Simulation summary

Formula	Symmetry	Functional	Remark	Result
tetragonal EuLi₄N₂	I4₁/amd	r²SCAN	-	g(EF) 0.11 per eV per atom
tetragonal B₂Co₉Si₄	I4̄2m	r²SCAN	-	compression modulus 238 GPa
orthorhombic Al₂FePd₅	Pbam	r²SCAN	-	volume per atom 14 Å^3/atom
orthorhombic CsNa₂NpO₅	Immm	r²SCAN	elastically unstable	stiffness coefficient c11 129 GPa; stiffness coefficient c12 32.2 GPa; stiffness coefficient c13 36.4 GPa; stiffness coefficient c22 109 GPa; stiffness coefficient c23 30.5 GPa; stiffness coefficient c33 72.2 GPa
orthorhombic BiMg₂Pd	Pmma	r²SCAN	-	density of states at the Fermi level with spin-orbit coupling 0.38 per eV per atom
orthorhombic Al₁₁Y₃	Immm	r²SCAN	-	reflectance at 450 nm 65 %; reflectance at 550 nm 65 %; reflectance at 633 nm 65 %; reflectance at 650 nm 65 %
monoclinic LiRbS₃Zr	P2₁/m	r²SCAN	-	first-neighbor distance r(Li–S) 2.36 Å; first-neighbor distance r(Zr–S) 2.47 Å; first-neighbor distance r(Rb–S) 3.35 Å
triclinic C₄H₇NO₆P₂S₂	P1̄	r2SCAN+rVV10 shifted to the HSE06 gap	-	photon energy at which the direct absorption coefficient reaches 1 μm⁻¹ 3.97 eV; calculated absorption threshold measured from the band-gap energy 0.10 eV; photon energy at which the direct absorption coefficient reaches 10 μm⁻¹ 4.08 eV; α_direct at λ = 589 nm 0.00 per μm; photovoltaic efficiency limit of a 0.5 μm film from direct optical transitions 0.0 %